Calculated properties

r²SCAN run on Ti5NbC3 (space group C2/m), substitutional Hf on the Ti site (site 2 of 4), 1 out of 20 finished: energy of substitution = 0.24 eV
optPBE-vdW run on Ca2Ir2GaAl (space group C2/c), substitutional Au on the Ir site, 1 out of 8 (remark: doubtful: it includes the strain energy of another functional's geometry) finished: energy of substitution = -0.07 eV
r²SCAN run on ZnIn2 (space group Fm-3m), substitutional Sn on the In site, 1 out of 16 finished: energy of substitution = 0.24 eV
r²SCAN run on HfRh6Sn (space group P4/mmm), substitutional Bi on the Sn site, 1 out of 4 finished: energy of substitution = 0.96 eV
HSE06 run on La2AsSe (space group P4/mmm), substitutional S on the Se site, 1 out of 8 (remark: doubtful: it includes the strain energy of another functional's geometry) finished: energy of substitution = -0.21 eV
r²SCAN+SOC run on SnGe3S2Te2 (space group Pm), substitutional P on the S site (5-fold site), 1 out of 8 (remark: doubtful: it includes the strain energy of another functional's geometry) finished: energy of substitution = 1.09 eV
PBEsol run on Sr2Au3AgGa4 (space group C222), substitutional Cu on the Au site (5-fold site), 1 out of 9 finished: energy of substitution = 0.81 eV
SCAN+rVV10 run on wurtzite-derived zinc silicon nitride, substitutional Ta on the Zn site, 1 out of 8 (remark: doubtful: it includes the strain energy of another functional's geometry) finished: energy of substitution = 4.14 eV
PET-MAD-S 1.6 (machine-learned potential) run on Ca2Pt3AuGe4 (space group C222), substitutional In on the Ge site (site 1 of 3), 1 out of 12 finished: energy of substitution = 0.09 eV
r²SCAN run on orthorhombic lanthanum vanadite, substitutional P on the O site (5-fold site), 1 out of 24 (remark: not the ground state) finished: energy of substitution = 6.43 eV
HSE06 run on φ-AgIn2, substitutional Y on the In site, 1 out of 16 (remark: doubtful: it includes the strain energy of another functional's geometry) finished: energy of substitution = -1.24 eV
PET-OMAD-S (machine-learned potential) run on ZrPt2Ag (space group I4/mmm), substitutional Ga on the Pt site, 1 out of 16 finished: energy of substitution = 1.21 eV